| formula | space group | method | surface formation energy [J/m2] |
|---|---|---|---|
| orthorhombic Pd3Au5(110) slab | Cmmm | RPBE | 0.88 |